{"formula": "4H-SiC", "case": "O_C–V_C pair, 4H polytype, charge +1, spin 1/2, on the hexagonal site of C and the quasi-cubic site of C, about Cs symmetry, nucleus: C with 4 Si at 1.87 to 1.90 Å, 1.87 Å from the atom with the most spin, mean of 2 alike", "xc": "r2SCAN on HSE06 geometries", "remark": "in a test radical the isotropic part was over 25% off the all-electron value", "isotropic ¹³C hyperfine coupling a [MHz]": 30.3, "axial ¹³C hyperfine coupling b (A∥ = a + 2b) [MHz]": 5.55}
{"formula": "cubic diamond (C)", "case": "Cl_C, charge -1, spin 1, about C2v symmetry, nucleus: C with 4 C at 1.53 to 1.59 Å, 3.7 Å from the atom with the most spin, mean of 2 alike", "xc": "HSE06", "isotropic ¹³C hyperfine coupling a [MHz]": 15.2, "axial ¹³C hyperfine coupling b (A∥ = a + 2b) [MHz]": 0.53, "net spin on the atom (in its Voronoi cell) [electrons]": 0.012, "net s spin on the atom (in its PAW sphere) [electrons]": 0.004, "net p spin on the atom (in its PAW sphere) [electrons]": 0.003}
{"formula": "low quartz (SiO2)", "case": "C_O–C_O pair, charge -1, spin 1/2, about C1 symmetry, nucleus: C with 1 C at 1.48 Å and 2 Si at 1.80 to 1.81 Å, part of the defect and with the most spin", "xc": "PBEsol on HSE06 geometries", "isotropic ¹³C hyperfine coupling a [MHz]": 11.9, "axial ¹³C hyperfine coupling b (A∥ = a + 2b) [MHz]": 31.5, "net spin on the atom (in its Voronoi cell) [electrons]": 0.359}